Computed values

cyclic adsorbate cyclo[CCCH₂CHCCCHCH₂] on a Rh(211) slab
functional: rev-vdW-DF2
remark: this method missed its lab check
formation energy with CH₄(g) and H₂(g) as reference states: 7.54 eV

elementary step CH₃CHCH₂* + * → CH₂CHCH₂* + H* on θ-CuAl₂(001) with Al termination
functional: RPBE//rev-vdW-DF2
intrinsic activation energy of the surface step, from the adsorbed reactant: 1.32 eV
TS energy vs. gas-phase reactant: 0.87 eV

wurtzite AlN with 8.33% Sc on the cation sublattice, (0001) thin film under +3% biaxial strain, one quasirandom Al₄₄Sc₄N₄₈ supercell
functional: r²SCAN
remark: the same calculation in r2SCAN+rVV10 missed its lab check
kt2 (electromechanical coupling): 19.6 %

gas-phase dissociative electron attachment e⁻ + Hf(NMe2)2(OiPr) → Hf(NMe2)2 + OiPr⁻
functional: PBE0-D3(BJ)//ωB97X-D3(BJ)
remark: not checked against measurements
thermodynamic threshold (T = 0 K): 3.38 eV

β-Si₃N₄(0001) with NH₂ at 6.0 × 10¹⁴ cm⁻² and NH at 6.0 × 10¹⁴ cm⁻², reaction N-SiH2I* + NH2 → N-SiHI* + NH3 (hydrogen abstraction by a radical; following N-H* + SiH2I2 → N-SiH2I* + HI; the grafted Si is bonded to one NH of the surface), 1.50 nm² surface cell
functional: r2SCAN+rVV10
calculated pre-reaction bandgap of the thin slab with surface states included: 3.85 eV
calculated thin-slab band gap including surface states at the transition state: 1.14 eV
calculated thin-slab band gap including surface states after the reaction and removal of any gaseous product: 1.85 eV

freestanding Hf₀.₅Zr₀.₅O₂ membrane with (001) faces and 2 cation layers, derived from the monoclinic P21/c polymorph, clean surfaces, Hf and Zr occupying alternate lattice planes
functional: one-shot HSE06 on r2SCAN+rVV10 orbitals and geometries
remark: this method missed its lab check; it may have no barrier to the lower form; only metastable; the k-mesh can miss a band edge
bulk-referenced ionization potential on the side with the higher vacuum level: 8.12 eV
bulk-referenced IP of the surface with the lower vacuum energy: 8.03 eV

Ta(HBr)(NH)Br₂ on N-terminated ε-TaN(10-11)
functional: rev-vdW-DF2
remark: some starts fell apart, so it may be short-lived
sum of net atomic Bader charges over the adsorbate: -0.63 e
work function change upon adsorption at one adsorbate per 1.12 nm²: -0.27 eV
highest harmonic vibrational frequency of the adsorbate: 3320 cm-1

the gas-phase ion-pair formation e⁻ + RhCp(CO)(OH2) → RhCp(CO)⁻ + H2O⁺ + e⁻
functional: B2GP-PLYP-D3(BJ)//ωB97X-D3(BJ)
remark: not checked against measurements
thermodynamic threshold (T = 0 K): 11.63 eV

a free-standing (100) film of 6 cation layers cut from polar orthorhombic (Pca21) HfO2, polar axis c, with 4 H2O taken up on each face per 25 Å² cell
functional: HSE06 on r2SCAN+rVV10 geometries
remark: this method missed its lab check; some molecules are loosely bound and turn easily; sensitive to the arrangement of H; the k-mesh can miss a band edge
ionisation potential from the bulk valence band maximum averaged over the two faces: 6.39 eV

pair of neutral Na and Cu atoms in vacuum, lowest-energy state found, with respect to the isolated atoms
functional: scalar-relativistic Hartree-Fock
remark: not checked against measurements
pair interaction energy at an interatomic distance of 0.15 Å: 10724.2 eV
pair interaction energy at an interatomic distance of 0.2 Å: 6120.2 eV
pair interaction energy at an interatomic distance of 0.25 Å: 3893.6 eV
pair interaction energy at an interatomic distance of 0.3 Å: 2577.9 eV
pair interaction energy at an interatomic distance of 0.35 Å: 1729.8 eV
pair interaction energy at an interatomic distance of 0.4 Å: 1197.2 eV

H at the Σ7 (21-30)[0001] symmetric tilt grain boundary in hcp Ru, one solute atom per 0.61 nm²
functional: GGA-PBEsol
remark: only its sign in r2SCAN was checked against measurements; the host has moments that may be an artifact
Rice-Wang ΔW_sep per solute, no solute migration to a better surface site after cleavage (< 0 embrittling): -0.46 eV

4H-SiC [P6₃mc], substitutional Sb on the C site, substitutional site 2b, coordination number 4 with Si ligands, mean bond length at the site 1.88 Å
functional: r²SCAN
antimony Bader net charge at a total defect charge of +1: -1.68 e
antimony Bader net charge at a total defect charge of 0: -1.66 e